Calculated properties

According to r²SCAN shifted to the HSE06 gap, FrBa2Nb3O10 in P4/mmm has a refractive index at 589 nm (E ⊥ c) of 2.14 and an index of refraction along c at a wavelength of 589 nm of 2.16.
At the r²SCAN+U shifted to the HSE06 gap level, Ba2VO4 in P2_1/c shows a n(589 nm) at 8° from c of 1.94, a refractive index at 589 nm nearly normal to the bc plane of 1.98 and an index of refraction along b at a wavelength of 589 nm of 1.98.
According to r²SCAN+rVV10 shifted to the HSE06 gap, SrBi2Te4 in R-3m has a refractive index at 589 nm (E ⊥ c) of 5.21 and an index of refraction along c at a wavelength of 589 nm of 4.54.
According to r²SCAN+rVV10 shifted to the HSE06 gap, SiSe2 in I4/mcm has a refractive index at 589 nm (E ⊥ c) of 2.20 and an index of refraction along c at a wavelength of 589 nm of 2.54.
According to r²SCAN shifted to the HSE06 gap, SrCuIrO6 in C2 has a n(589 nm) at 30° from c of 2.77, a refractive index at 589 nm for light polarized at 43° to a of 3.13 and a principal refractive index at 589 nm (27° from b) of 3.48.
According to r²SCAN+rVV10 shifted to the HSE06 gap, KEuBr3 in Cmcm has a refractive index along the a axis at 589 nm of 1.78, an index of refraction along b at a wavelength of 589 nm of 1.73 and an index of refraction along c at a wavelength of 589 nm of 1.74.
At the r²SCAN shifted to the HSE06 gap level, Ca3AlP3 in Cmce shows a refractive index along the a axis at 589 nm of 3.18, an index of refraction along b at a wavelength of 589 nm of 3.06 and an index of refraction along c at a wavelength of 589 nm of 3.13.
According to r²SCAN shifted to the HSE06 gap, Ag3SbS4 in Pmn2_1 has a refractive index along the a axis at 589 nm of 2.80, an index of refraction along b at a wavelength of 589 nm of 2.92 and an index of refraction along c at a wavelength of 589 nm of 2.93.
According to r²SCAN+U+rVV10 shifted to the HSE06 gap, Fr2NiCl5 in P4/mmm has a refractive index at 589 nm (E ⊥ c) of 1.93 and an index of refraction along c at a wavelength of 589 nm of 1.84.
According to r²SCAN shifted to the HSE06 gap, CdTcO4 in C2/c has an index of refraction along b at a wavelength of 589 nm of 2.80, a refractive index at 589 nm nearly normal to the bc plane of 2.82 and a n(589 nm) at 5° from c of 3.19.
At the r²SCAN+rVV10 shifted to the HSE06 gap level, Hg3ZrSe2Cl6 in P-3m1 shows a refractive index at 589 nm (E ⊥ c) of 2.26 and an index of refraction along c at a wavelength of 589 nm of 2.16.
According to r²SCAN shifted to the HSE06 gap, CaCdSnF6 in P312 has a refractive index at 589 nm (E ⊥ c) of 1.68 and an index of refraction along c at a wavelength of 589 nm of 1.67.
According to r²SCAN+rVV10 shifted to the HSE06 gap, Tl2Ca2US6 in C2/m has a refractive index at 589 nm for light polarized at 5° to a of 2.55, an index of refraction along b at a wavelength of 589 nm of 2.72 and a n(589 nm) nearly ⊥ ab of 2.72.
At the r²SCAN+rVV10 shifted to the HSE06 gap level, CuGa2AsTe2 in I-4m2 shows a refractive index at 589 nm (E ⊥ c) of 3.61 and an index of refraction along c at a wavelength of 589 nm of 4.16.
According to r²SCAN+rVV10 shifted to the HSE06 gap, Mg2BeCl6 in C2/c has a n(589 nm) at 51° from c of 1.65, an index of refraction along b at a wavelength of 589 nm of 1.66 and a refractive index at 589 nm for light polarized at 21° to a of 1.67.
According to r²SCAN+rVV10 shifted to the HSE06 gap, In3(BF4)F2 in Cmcm has a refractive index along the a axis at 589 nm of 2.14, an index of refraction along b at a wavelength of 589 nm of 1.87 and an index of refraction along c at a wavelength of 589 nm of 2.32.